Computed values

formula; symmetry; system; method; remark; calculated E_g [eV]
VMnFeMg; F-43m, no. 216; -; PBEsol+DMFT; -; 0.00
RbPbBi; P63mc, no. 186; under biaxial strain of +3% in the (11-20) plane, other dimensions fixed; DFT (PBEsol); doubtful: the gap is so narrow that the bands may be crossed or inverted; 0.12
AuNi2InSn4; P-3m1, no. 164; -1% equibiaxial strain in (11-20); r²SCAN+SOC; -; 0.00
Ba4N2HCl; R-3m, no. 166; -; HSE06 hybrid DFT; -; 2.01
SnH3Br; Pmn21, no. 31; -; r²SCANh; -; 4.80
Co6Zn2CdSi3; Cmmm; -; r2SCAN meta-GGA; -; 0.00
Fe2Pd9Cu; P4/mmm, no. 123; -; DFT (PBEsol); -; 0.00
Ba3ZrTi2O9; Amm2, no. 38; -; evGW0@r²SCAN; -; 3.85
Hf4RhCu; Cmmm; -; DFT (PBEsol); -; 0.00
Li2TcF6; P-3m1, no. 164; -; vdW-DF3-opt2; -; 0.00
Sb4Te3; R-3m; -3% uniaxial strain along [11-20]; DFT (PBEsol); doubtful: it relaxed to a cell whose proportions differ from the given one's by over 8%; 0.00
WOs3; Pmmn, no. 59; -; HSE06 hybrid DFT; -; 0.00
Rb2CdTiO4; I-4, no. 82; with the lattice vectors of K2CdTiO4; AM05; -; 3.27
inverse spinel dimagnesium titanate; Imma, no. 74; -; vdW-DF-cx; -; 2.73
Au6InSn2; C2/m; -; HSE06 hybrid DFT; -; 0.00
Co2TaN3; C2/m, no. 12; -; TASK; -; 0.00